| formula | space group | method | occupation n_3d per Zn atom | mean energy of the filled zinc 3d states measured from the valence band edge [eV] | occupation n_2p per N atom | mean energy of the filled nitrogen 2p states measured from the valence band edge [eV] | occupation n_2p per O atom | mean energy of the filled oxygen 2p states measured from the valence band edge [eV] |
|---|---|---|---|---|---|---|---|---|
| ZnN6O14 | Fdd2 | r2SCAN+rVV10 | 10 | -4.46 | 2.0 | -8.19 | 4.3 | -3.95 |